{"compound": "pseudobrookite magnesium dititanate", "system": "(100) plane strained biaxially by -1%", "method": "DFT-PBE", "remark": "doubtful", "reciprocal of the direction-averaged inverse hole effective mass [mₑ]": 1.043}